tetragonal niobium gallium antimonide Nb5GaSb2 in I4/mcm / r²SCAN / formation enthalpy: -0.4 eV/atom
rhombohedral intermetallic TaW7 in R-3m / r²SCAN / crystal density: 18.94 g/cm3 / energy above the convex hull of competing phases: 1 meV atom⁻¹ / cohesive energy of the solid: 8.03 eV/atom / D(EF): 0.31 per eV per atom